First-principles data

With HSE06, we obtain for a Ga<sub>Sn</sub> center in cassiterite (tin dioxide) (0 charge state, S = 1/2, near-C2v symmetry) a total gallium spin population of -0.01 electrons, a total oxygen spin population of 1.02 electrons and a total tin spin population of -0.02 electrons. Calculations on interstitial N in wurtzite GaN in P63mc (charge +2, spin 1/2, about C1 symmetry) with HSE06 yield a total gallium spin population of 0.08 electrons and a total nitrogen spin population of 0.92 electrons.